Calculated properties

* Ag4TeS5(112) surface in I4/m, No. 87: r²SCAN workfunction 5.35 eV
* Hf2Se3 in Cc, No. 9: r²SCAN density 8.73 g/cm³, energy relative to competing phases 18 meV/atom, E_coh 5.51 eV atom⁻¹, D(E_F) 0.44 per eV per atom
* Al4C2SeS in I-4: HSE06 calculated smallest direct band-gap energy E_g,dir 2.28 eV
* Al6Sr2O11 in Pnnm, No. 58: PBE0 calculated smallest direct band-gap energy E_g,dir 6.70 eV, calculated SOC-corrected band gap 6.70 eV, density 3.79 g/cm³, energy relative to competing phases 0 meV/atom
* HgMg2S3 in Fdd2, No. 43: HSE06, on the structure from r²SCAN+rVV10, of the electrons alone, at long wavelengths HSE06 refractive index 2.163, Δn (HSE06) 0.009
* Sn2MgO5 in Cmcm, No. 63: HSE06+D3 magnetic moment per atom 0.00 Bohr magnetons per atom
* Mo6Cs10N15 in R-3c, No. 167: HSE06 density 4.91 g/cm³, energy relative to competing phases -47 meV/atom
* ScAlGe in Cmcm: r²SCAN line resistivity at 8 nm linewidth and 300 K (square cross-section, r2SCAN with any spin-orbit coupling correction) 30.9 μΩ·cm, τ_Drude (300 K, r2SCAN, SOC-corrected where applicable) 14.3 fs, phonon-limited resistivity at 77 K from the Ziman formula (r2SCAN, including any spin-orbit correction) 2.40 μΩ·cm, unscreened free-carrier plasma energy (r2SCAN meta-GGA, any SOC correction included) 4.07 eV, d ln ρ_e-ph/dT at room temperature (r2SCAN, SOC-corrected where applicable) 0.381 % per K, maximum-to-minimum directional resistivity ratio from r2SCAN with any spin-orbit coupling correction 1.88